Simulation summary

Formula & Symmetry & Case & Functional & Remark & Result \\
\hline
CeInOSe2 & P4/nmm & - & TM & - & density of states within about 0.2 eV of the Fermi level 1.020 states/eV per atom; spin polarisation near the Fermi level 83.69 %; largest spin moment on one atom 0.567 μB \\
SnAsSe2 & P21/m & lattice fixed to that of SnSbSe2 & OFR2 & - & density of states within about 0.2 eV of the Fermi level 0.240 states/eV per atom \\
MgY3Sn2 & P4/mmm & - & r2SCAN+rVV10 & - & density of states within about 0.2 eV of the Fermi level 0.668 states/eV per atom \\
CrPt4Zn & P4/mmm & - & PBEsol+SOC & not the ground state & density of states within about 0.2 eV of the Fermi level 0.711 states/eV per atom; largest spin moment on one atom 0.345 μB; largest orbital moment on one atom, in size 0.011 μB \\
Ti4MoCu3 & P4/mmm & -1.6% strain applied along the [100] axis & DFT-PBEsol & - & density of states within about 0.2 eV of the Fermi level 1.016 states/eV per atom; spin polarisation near the Fermi level -1.24 %; largest spin moment on one atom 0.556 μB; energy relative to the unstrained cell 1.253 meV/atom; uniaxial stress, positive in tension -1.534 GPa \\
Nb3Ru & Pm-3n & - & MS2 & - & density of states within about 0.2 eV of the Fermi level 0.685 states/eV per atom \\
Co3Ag3Cu & Cm & - & optB88-vdW & - & density of states within about 0.2 eV of the Fermi level 1.050 states/eV per atom; spin polarisation near the Fermi level -70.71 %; largest spin moment on one atom 1.734 μB \\
La4PTe3 & Cmmm & - & r2SCAN+SOC & - & density of states within about 0.2 eV of the Fermi level 0.478 states/eV per atom \\
Y2NiAl4Ge2 & I4/mmm & -2.4% isotropic strain within the (110) plane & MS-B86bl & doubtful & density of states within about 0.2 eV of the Fermi level 0.349 states/eV per atom \\
Zr3Rh2PdAlIn2 & Amm2 & -1% biaxial strain in the (001) plane & DFT-PBEsol & - & density of states within about 0.2 eV of the Fermi level 0.517 states/eV per atom; energy relative to the unstrained cell 2.384 meV/atom; mean in-plane stress, positive in tension -2.113 GPa \\
VCd3 & Pm-3m & -1.5% uniaxial strain along [110] & SCAN & not the ground state & density of states within about 0.2 eV of the Fermi level 0.641 states/eV per atom; mean Fermi velocity 4.859 10⁵ m/s; spin polarisation near the Fermi level 25.60 %; largest spin moment on one atom 2.721 μB \\
In2Ga2AsSb3 & R-3m & -0.75% strain applied along the [0001] axis & DFT-HSE06 & doubtful & density of states within about 0.2 eV of the Fermi level 0.436 states/eV per atom \\
NiTe2 & P63/mmc & - & DFT (LDA) & - & density of states within about 0.2 eV of the Fermi level 0.549 states/eV per atom \\
Sn2PSe2 & R-3m & -1.6% strain applied along the [11-20] axis & rev-vdW-DF2 & - & density of states within about 0.2 eV of the Fermi level 0.266 states/eV per atom; energy relative to the unstrained cell 1.780 meV/atom; uniaxial stress, positive in tension -1.517 GPa \\
ZrCuAl & Imma & +3% uniaxial strain along [010], other dimensions held & DFT-PBEsol & - & density of states within about 0.2 eV of the Fermi level 1.154 states/eV per atom; energy relative to the unstrained cell 9.991 meV/atom; uniaxial stress, positive in tension 6.500 GPa \\
Sn3Te2Se & R32 & - & DFT-PBEsol & - & density of states within about 0.2 eV of the Fermi level 0.369 states/eV per atom; shear modulus (Hill average) 14.55 GPa; Young's modulus (Hill average) 39.30 GPa; elastic constant C11 48.00 GPa; elastic constant C12 32.17 GPa; elastic constant C13 37.03 GPa \\
Ca3Y & Cmmm & 8 GPa & GAM & - & density of states within about 0.2 eV of the Fermi level 1.537 states/eV per atom; mean Fermi velocity 1.698 10⁵ m/s \\
AgSb2Se4 & R-3m & - & r2SCAN+D3(BJ) & doubtful & density of states within about 0.2 eV of the Fermi level 0.442 states/eV per atom \\
HfMo3N4 & C2/m & -2% strain applied along the [001] axis & DFT-PBEsol & - & density of states within about 0.2 eV of the Fermi level 0.361 states/eV per atom; energy relative to the unstrained cell 5.706 meV/atom; uniaxial stress, positive in tension -9.000 GPa \\
HfWS3Se & R3m & lattice fixed to that of TiWS3Se & r2SCAN+D3(BJ) & - & density of states within about 0.2 eV of the Fermi level 0.211 states/eV per atom \\
Sc2MnRu3 & P-3m1 & - & DFT-PBEsol & - & density of states within about 0.2 eV of the Fermi level 0.758 states/eV per atom; spin polarisation near the Fermi level 42.47 %; largest spin moment on one atom 2.594 μB \\
NbAu3 & Pmmn & - & AM05 & - & density of states within about 0.2 eV of the Fermi level 0.389 states/eV per atom \\
CuGa2Te4 & I-42m & started as Fmm2 & DFT (LDA) & - & density of states within about 0.2 eV of the Fermi level 0.446 states/eV per atom; shear modulus (Hill average) 17.08 GPa; Young's modulus (Hill average) 45.16 GPa; elastic constant C11 58.33 GPa; elastic constant C12 37.42 GPa; elastic constant C13 33.22 GPa \\
TiB & Pnma & +3% uniaxial strain along [100] & DFT-HSE06 & - & density of states within about 0.2 eV of the Fermi level 0.339 states/eV per atom; energy relative to the unstrained cell 12.45 meV/atom; uniaxial stress, positive in tension 12.45 GPa \\
Ti4NiAg & P4/mmm & - & HSEsol & - & density of states within about 0.2 eV of the Fermi level 0.484 states/eV per atom; shear modulus (Hill average) 61.31 GPa; Young's modulus (Hill average) 161.3 GPa; elastic constant C11 252.8 GPa; elastic constant C12 72.13 GPa; elastic constant C13 120.6 GPa \\
RuNi4Al5 & P4/mmm & +0.75% strain applied along the [001] axis & DFT (LDA) & - & density of states within about 0.2 eV of the Fermi level 0.442 states/eV per atom \\
NiCuAl2 & Imm2 & +2% biaxial strain in the (001) plane & DFT-PBEsol & - & density of states within about 0.2 eV of the Fermi level 0.389 states/eV per atom; mean Fermi velocity 6.595 10⁵ m/s; energy relative to the unstrained cell 7.661 meV/atom; mean in-plane stress, positive in tension 4.787 GPa \\
Hf4Ru3Zn & P4/mmm & - & DFT-PBEsol & - & density of states within about 0.2 eV of the Fermi level 0.275 states/eV per atom \\
TiCr2S6 & C2/m & +1.5% strain applied along the [010] axis & TASK & - & density of states within about 0.2 eV of the Fermi level 0.389 states/eV per atom; spin polarisation near the Fermi level 56.23 %; largest spin moment on one atom 3.034 μB \\
Cr6GaGe & Pm-3 & +1.2% isotropic strain within the (001) plane & DFT-r2SCAN & - & density of states within about 0.2 eV of the Fermi level 0.757 states/eV per atom; energy relative to the unstrained cell 5.119 meV/atom; mean in-plane stress, positive in tension 5.713 GPa \\
Ca2Pd6B & Fm-3m & - & HSE03 & - & density of states within about 0.2 eV of the Fermi level 0.165 states/eV per atom \\
Mg3YTe4 & Cmmm & +1% isotropic strain within the (001) plane & WC & - & density of states within about 0.2 eV of the Fermi level 0.379 states/eV per atom \\